Task: estimate the DFT (LDA) result for melilite-type Y$_{2}$Be$_{2}$SiO$_{7}$.
Answer: hydrogenic donor binding energy 122.2 meV, donor Bohr radius 5.7 Å and static dielectric constant for point-charge screening 10.6

Task: estimate the r2SCAN+rVV10 result for In2SiI8 in C2/m.
Answer: hydrogenic donor binding energy 82.98 meV, donor Bohr radius 9.2 Å and static dielectric constant for point-charge screening 9.7

Q: What does r2SCAN+rVV10 give for B4 MgSe?
A: The hydrogenic donor binding energy is 73.7 meV, the donor Bohr radius is 14.7 Å and the static dielectric constant for point-charge screening is 6.7.

Task: estimate the DFT-r2SCAN result for Ga$_{4}$Al$_{2}$O$_{9}$ in C2/m, monoclinic.
Answer: hydrogenic donor binding energy 54.9 meV, donor Bohr radius 13.0 Å and static dielectric constant for point-charge screening 10.0

Q: What does DFT-r2SCAN give for NaCaRhH$_{6}$ in F$\bar{4}$3m, cubic?
A: The hydrogenic donor binding energy is 132.68 meV, the donor Bohr radius is 6.7 Å and the static dielectric constant for point-charge screening is 8.5.

Q: What does r2SCAN+rVV10 give for Ga$_{2}$TeSe$_{2}$ in Cc, monoclinic?
A: The hydrogenic donor binding energy is 13.1 meV, the donor Bohr radius is 44.5 Å and the static dielectric constant for point-charge screening is 12.3.

Task: estimate the DFT-r2SCAN result for LiSc(SeO$_{4}$)$_{2}$ in I$\bar{4}$, tetragonal.
Answer: hydrogenic donor binding energy 105.21 meV, donor Bohr radius 4.1 Å and static dielectric constant for point-charge screening 18.0

Task: estimate the DFT-r2SCAN result for CuPt-ordered GaAs$_{0.5}$P$_{0.5}$.
Answer: hydrogenic donor binding energy 11.9 meV, donor Bohr radius 48.6 Å and static dielectric constant for point-charge screening 12.4

Task: estimate the DFT-r2SCAN result for rock salt GaN.
Answer: hydrogenic donor binding energy 1.4 meV, donor Bohr radius 95.5 Å and static dielectric constant for point-charge screening 52.5

Q: What does DFT-r2SCAN give for Ba$_{4}$Nb$_{2}$O$_{9}$ in P6$_{3}$/m, hexagonal?
A: The hydrogenic donor binding energy is 110.1 meV, the donor Bohr radius is 4.1 Å and the static dielectric constant for point-charge screening is 17.6.

Task: estimate the DFT-r2SCAN result for La$_{2}$MgO$_{2}$Se$_{2}$ in P$\bar{4}$m2, tetragonal.
Answer: hydrogenic donor binding energy 101.0 meV, donor Bohr radius 4.6 Å and static dielectric constant for point-charge screening 15.8

Q: What does DFT-r2SCAN give for monoclinic perovskite BiScO$_{3}$?
A: The hydrogenic donor binding energy is 8.9 meV, the donor Bohr radius is 23.6 Å and the static dielectric constant for point-charge screening is 34.7.